DFT results

[a test of r2SCAN+rVV10's magnetic order (no splitting calculated)] Br1 C1 Gd2 in P6₃/mmc, No. 194: mean AM spin splitting at the HSE06 level = 0.000 eV
[a test of r2SCAN+U's magnetic order (no splitting calculated)] CrCl₂ (chromium dichloride) in I4₁/amd, No. 141: mean AM spin splitting at the HSE06 level = 0.000 eV
[a test of r2SCAN's magnetic order (no splitting calculated)] Cu1 Mn1 O5 S1 in C2/c, No. 15: mean AM spin splitting at the HSE06 level = 0.000 eV
[a test of r2SCAN+U's magnetic order (no splitting calculated)] VO(OH) (vanadium(III) oxide hydroxide) in Pc, No. 7: mean AM spin splitting at the HSE06 level = 0.000 eV
[a test of r2SCAN's magnetic order (no splitting calculated)] Cu2 F6 Na1 in P4₁, No. 76: mean AM spin splitting at the HSE06 level = 0.000 eV
[a study of an altermagnet's splitting in HSE06 (with r2SCAN+U's k-mesh correction)] Co1 F4 Fe1 in I4₁md, No. 109 (remark: from a coarse k-mesh): mean AM spin splitting at the HSE06 level = 0.008 eV
[a test of r2SCAN+rVV10's magnetic order (no splitting calculated)] I8 Mo1 Nb1 in Ccc2, No. 37: mean AM spin splitting at the HSE06 level = 0.000 eV
[a study of an altermagnet's splitting in HSE06 (with r2SCAN's k-mesh correction)] Fe1 H2 In1 O4 in Cc, No. 9: mean AM spin splitting at the HSE06 level = 0.054 eV
[a study of an altermagnet's splitting in HSE06 (with r2SCAN's k-mesh correction)] Cu1 I1 Mn1 Se1 in I2₁2₁2₁, No. 24 (remark: from a coarse k-mesh): mean AM spin splitting at the HSE06 level = 0.091 eV
[a test of r2SCAN's magnetic order (no splitting calculated)] Cu5 O10 P2 in P1̄, No. 2: mean AM spin splitting at the HSE06 level = 0.000 eV
[a study of an altermagnet's splitting in HSE06 (with r2SCAN+U's k-mesh correction)] MnCl₂ (manganous chloride) in Pnnm, No. 58: mean AM spin splitting at the HSE06 level = 0.105 eV
[a study of an altermagnet's splitting in HSE06 (with r2SCAN's k-mesh correction)] Li2ReO3 in R-3c: mean AM spin splitting at the HSE06 level = 0.050 eV